Formula & Symmetry & Functional & Result \\
\hline
Σ7 (321)[-111] symmetric tilt grain boundary in bcc Nb & - & r2SCAN meta-GGA & shortest Nb-Nb distance 2.60 Å \\
tetragonal pentaniobium trisilicide & I4/mcm & rev-vdW-DF2 & shortest Nb-Nb distance 2.858 Å; shortest Nb-Si distance 2.585 Å; shortest Si-Si distance 2.412 Å \\